We ran PBEsol ΔSCF on HSE06 geometries on a Ga atom (bonded to 4 As at 2.49 Å; 8.1 Å into the In0.5Ga0.5As from the interface) in a stack of pseudomorphic In0.5Ga0.5As/InP(001) (remark: atoms' shifts narrowly missed their lab check; one small model of the interface; the alloy is an ordered stand-in) and found that its Ga 2p binding energy shift relative to the average inside the In0.5Ga0.5As layer is 0.01 eV, its initial-state contribution to the Ga 2p core-level shift relative to the mean line inside the In0.5Ga0.5As is 0.01 eV and its core-hole screening contribution to the Ga 2p shift with respect to the average line in the interior of the In0.5Ga0.5As is 0.00 eV. We ran ωB97M-V/SMD//B3LYP-D4 with no outer waters on aqueous [PbCl4(H2O)]²⁻ (roughly square pyramidal, singlet) and found that its highest occupied molecular orbital (HOMO) energy is -8.543 eV, its lowest virtual orbital energy ε_L (possibly a diffuse state) is 0.658 eV, its continuum-model energy of solvation is -690.4 kJ/mol and its dipole moment about the center of mass is 6.32 D. When the reaction O-Zr(NMe2)3* + H → O-Zr(NMe2)2* + HNMe2 (ligand's removal by a hydrogen atom; following O-H* + Zr(NMe2)4 → O-Zr(NMe2)3* + HNMe2; the grafted Zr is bonded to one O and one OH of the surface) on α-cristobalite SiO2(101) with 4.9 single silanols per nm² (1.63 nm² cell) is calculated with ωB97M-V//r2SCAN+rVV10 (remark: not checked against measurements; a lower path may exist), the apparent barrier referenced to separated reactants is -0.25 eV. We ran PBEsol on r2SCAN geometries on a substitutional tungsten atom in niobium metal in Im-3m, #229 (remark: not checked against measurements) and found that its solution energy of W relative to bulk W is -0.07 eV. We ran LAK on r2SCAN geometries on an In atom (bonded to 5 O; 3.64 Å from the defect) at an O vacancy holding one H (charge +1; as H on metal; the missing O was bonded to 3 In; nearest metals In at 1.9 Å, In at 2.1 Å, In at 2.1 Å, Zn at 3.2 Å and Zn at 3.4 Å) in amorphous InGaZnO4 with a low mass density of 4.75 g cm⁻³ (remark: such values missed their lab check, which had only other elements; a learned potential made the glass) and found that its indium-115 quadrupolar coupling C_Q is 379 MHz. We ran r2SCAN+rVV10 on antipolar Pbca Hf0.5Zr0.5O2 co-doped with 6.25% Y on the cation sublattice and 3.12% F on the anion sublattice (stress-free, one quasi-random Hf15Zr15Y2O62F2 cell) (remark: not checked against measurements) and found that its energy above the polar orthorhombic phase (Pca2_1) is -14.4 meV per formula unit. When In in place of one Ta atom 1.3 Å below the Al-terminated Al3Ta(110) surface (In relaxes off the site) is calculated with r2SCAN+rVV10 on rescaled rev-vdW-DF2 geometries (remark: the same calculation in rev-vdW-DF2 missed its lab check on pure metals), the energy change on replacing one tantalum atom with indium drawn from gaseous InH3 less 3/2 H2, the removed atom going to solid tantalum is -0.33 eV and the segregation energy relative to the equivalent site 4.0 Å below the surface (negative if this site is favored) is -1.15 eV. We ran HSE06 (partly with r2SCAN force constants) + T-matrix and Boltzmann transport on erbium at the silicon position in beta-silicon nitride (charge -1, no free-carrier scattering, 1e20 defects/cm³) (remark: the same calculation in r2SCAN missed its lab check on dopants that give free carriers; this method makes the pure crystal's conductivity far too high) and found that its mean inverse phonon lifetime at 2 THz from the defect mass difference alone is 4.9 ns⁻¹, its mean inverse phonon lifetime at 3 THz from the defect mass difference alone is 61 ns⁻¹, its mean inverse phonon lifetime at 4 THz from the defect mass difference alone is 280 ns⁻¹, its mean inverse phonon lifetime at 6 THz from the defect mass difference alone is 160 ns⁻¹, its mean inverse phonon lifetime at 8 THz from the defect mass difference alone is 85 ns⁻¹ and its mean inverse phonon lifetime at 12 THz from the defect mass difference alone is 70 ns⁻¹. When an O atom (bonded to 3 Ga; 3.22 Å from the defect) at an O vacancy holding one H (charge -1; as H on metal; the missing O was bonded to 3 Ga; nearest metals Ga at 1.1 Å, Ga at 1.6 Å, Ga at 2.5 Å, Ga at 3.1 Å and Ga at 3.4 Å) in Ga2O3 with an amorphous structure is calculated with DFT-r2SCAN (remark: such values missed their lab check; a learned potential made the glass; metals trap two of the electrons, and in HSE06 such forms are almost never as stable as charge +1), the C_Q (e²qQ/h) of ¹⁷O is 5.94 MHz and the electric-field-gradient (EFG) asymmetry η is 0.12. When aqueous Si(OH)2-O in the ring Si(OH)2O(SiH2O)3 (before any attack on the bond shown by the dash) is calculated with ωB97M-V/SMD//B3LYP-D4, the Wiberg index of the scissile Si–O bond to the leaving group is 0.71, the IAO atomic charge at the Si centre is 1.97 e, the charge of the departing O atom in the intrinsic atomic orbital basis is -1.02 e, the highest occupied molecular orbital (HOMO) energy is -10.744 eV and the lowest virtual orbital energy ε_L (possibly a diffuse state) is 0.690 eV. We ran LAK on r2SCAN geometries on an O atom (bonded to 2 In and 1 Ga; 3.72 Å from the defect) at interstitial H (charge +1; as a hydroxyl; nearest metals Ga at 2.5 Å, In at 2.6 Å, In at 2.6 Å, In at 2.9 Å and In at 2.9 Å) in amorphous In-Ga oxide (In:Ga = 1:2) (remark: such values missed their lab check; a learned potential made the glass; includes a lasting rearrangement of the glass) and found that its C_Q (e²qQ/h) of ¹⁷O is 3.95 MHz. When one N atom replacing one O atom in amorphous In-Ga-Zn oxide (In:Ga:Zn atomic ratio 2:1:1) (at an O site originally bonded to In at 2.02 Å, In at 2.06 Å, In at 2.12 Å, Fermi level at the conduction band minimum, against ½N2 and ½O2) is calculated with DD-PBE0 (remark: a learned potential made the glass; not checked against measurements, and a related check on crystals missed; one site in one model), the E^f (q = +1) is 5.53 eV and the E^f (q = -1) is 3.85 eV.